Simulation summary

Within r²SCAN+rVV10, the band of the Al-O stretch of OH bonded to two Al and Hf (mixed with the Al-O stretch of OH bonded to two Al; one mode per cell) at the reacting site after the step O-H* + O-Hf(OH)3* → (O)2Hf(OH)2* + H2O (earlier: HfCl4 binds at O-H and loses Cl as HCl, then H2O replaces the grafted group's Cl with OH, releasing HCl (three times)) on (0001)-oriented α-Al2O3 with a hydroxylated surface (15.3 bridging OH sites/nm²) (cell covering 1.4 square nanometres) (remark: such values missed their lab check in r2SCAN+rVV10; the product may have lower forms; less sure, as it couples to atoms that were held) is found to have a harmonic wavenumber of 657 cm-1.

a cluster of 6 Zn atoms on the bare MgO(100) surface (most stable structure that is 3D or stands on the surface) was studied in r²SCAN+rVV10, where its shortest Zn-Zn distance within the cluster equals 2.46 Å, its shortest distance to a surface O atom equals 2.15 Å, its net Bader charge on the cluster equals -0.19 e, its net Hirshfeld spin moment on the cluster equals 0.0 μB and its adhesion energy against the free cluster frozen in this shape (positive if bound) equals 1.80 eV.